DFT results

Crystal  Symmetry  Case  Theory  Remark  Result
HfTiPt₃  #63  -  DFT (r2SCAN)  -  E_f -1.10 eV atom⁻¹
Mn₆GeGa  #38  -  DFT (PBEsol)  -  net spin moment 1.20 μB/atom
TaMoS₄  #160  Fe substituting for Ta, 1/4 substitution  DFT (r2SCAN)  -  near-Fermi-level density of states (DOS, window half-width ≈ 0.4 eV) 0.166 states/eV per atom
Y4Sc3  I4/mmm  (100) surface, 8.5 Å film  DFT (PBEsol)  -  average nearest-neighbor distance 3.184 Å; slab thickness between the outermost nuclei 6.799 Å; shortest interatomic distance 3.009 Å
NiSe  -  (0001) thin film, ca. 8 Å thick, outermost selenium exchanged for sulfur  DFT (r2SCAN)  -  WF 5.24 eV
orthorhombic Bi₂SiO₅  #36  Ge substituting for Bi, 1/8 substitution  DFT (PBEsol)  -  calculated HOMO-LUMO energy gap ΔEHL 0.732 eV
Y8Ru  P-62m  neutral He interstitial, 27-atom cell  hybrid DFT (HSE06)  -  near-Fermi-level density of states (DOS, window half-width ≈ 0.4 eV) 0.948 states/eV per atom
BiSeBr  #186  isolated sheet, layer count 2  r2SCAN-L  doubtful  ionisation energy 6.57 eV
NaLiBe2P2  P-3m1  neutral Na vacancy, 54-atom cell, from the pure elements  SCAN  doubtful: it includes the strain energy of another functional's geometry  defect formation enthalpy ΔHf 2.44 eV
kyanite (Al₂SiO₅)  -  Cd substituting for Al (site 2 of 4), 1/8 substitution  WC  doubtful: it includes the strain energy of another functional's geometry  energy of substitution 7.50 eV
ordered ZrIBr₀.₇₅Cl₀.₂₅  #1  -  PET-OMat-S+D3(BJ) (machine-learned potential)  -  E_f -1.42 eV atom⁻¹
SrFeCoSi2  I-4m2  (100) surface, 7.9 Å film  DFT (PBEsol)  -  E_surf 1.79 J m⁻²
In₆P₂As₃Sb  #25  -  SCAN+rVV10  -  volume 28.1 Å3/atom
AuIn₂  #225  Ag substituting for In, dopant: Ag, 12.5%  r2SCAN+D3(BJ)  -  near-Fermi-level density of states (DOS, window half-width ≈ 0.4 eV) 0.357 states/eV per atom
WMo2Si6  Fmmm  (010) surface, 7.8 Å film  SG4  -  near-Fermi-level density of states (DOS, window half-width ≈ 0.2 eV) 0.589 states/eV per atom
Sb₃Te₂ (11-20)  #166  slab thickness = 10.5 Å  r2SCAN+SOC  doubtful: it includes the strain energy of another functional's geometry  E_surf 0.43 J m⁻²
NaSO₂Br (010)  #11  slab thickness = 5.5 Å  DFT (r2SCAN)  -  E_surf 0.11 J m⁻²
Mg3RhCu2In3  P-62m  (10-10) surface, 13.1 Å film  SOGGA  doubtful: it includes the strain energy of another functional's geometry  E_surf 1.01 J m⁻²
Fe₂Si  #164  Pt substituting for Si, 1/12 substitution  DFT (r2SCAN)  doubtful  energy of substitution 1.23 eV
ordered Mg₃In₀.₇₅Ga₀.₂₅  #123  Au substituting for Mg (site 4 of 5), 1/48 substitution  r2SCAN+SOC  doubtful: it includes the strain energy of another functional's geometry  energy of substitution -0.78 eV
ordered Ba₀.₅Ca₀.₅CuSi  #164  -  SevenNet-l3i5 (machine-learned potential)  -  incompressibility 62 GPa
RuSe₂ (001)  #205  slab thickness = 9.0 Å  DFT (r2SCAN)  -  E_surf 1.05 J m⁻²
Mo₂VO₆ (001)  #136  slab thickness = 4.2 Å  DFT (r2SCAN)  -  calculated energy gap 0.77 eV
Fe₂Co₃Pt₅  #123  -  HSE12  -  near-Fermi-level density of states (DOS, window half-width ≈ 0.2 eV) 0.329 states/eV per atom; DOS spin polarization near EF -39.95 %; maximum local spin moment 3.509 μB
Hf5ZrC3N3  Amm2  neutral C-on-N antisite (next to 5 Hf and 1 Zr), 24-atom cell  MS0  -  near-Fermi-level density of states (DOS, window half-width ≈ 0.4 eV) 0.194 states/eV per atom
InGaTe₅  #36  -  DFT (r2SCAN)  doubtful: it includes the strain energy of another functional's geometry  formation energy referenced to the Cmc21 phases of Ga₂Te₅ and In₂Te₅ 3.410 meV atom⁻¹
AuAg₄  -  (10-11) thin film, roughly 10 Å in thickness, a {733} face of the cubic parent, outermost silver substituted with copper  WC  -  WF 4.51 eV
Nb₂Fe₃Co  #166  Ni substituting for Fe, 1/12 substitution  hybrid DFT (HSE06)  -  near-Fermi-level density of states (DOS, window half-width ≈ 0.4 eV) 0.589 states/eV per atom; DOS spin polarization near EF 40.32 %; maximum local spin moment 3.277 μB
Sr2NiCu  R3m  (11-20) surface, 6.2 Å film  HISS  -  WF 2.92 eV
SrAuAg  #62  -  MS1  -  near-Fermi-level density of states (DOS, window half-width ≈ 0.4 eV) 0.335 states/eV per atom
Ba₃Pd₂PtMn₃Ga₃  #8  -  HSE12s  -  near-Fermi-level density of states (DOS, window half-width ≈ 0.4 eV) 0.423 states/eV per atom; DOS spin polarization near EF 9.08 %; maximum local spin moment 4.497 μB
Sc₂BiSbTe₆  -  isolated sheet  DFT (r2SCAN)  doubtful  conduction band minimum below the vacuum level 4.77 eV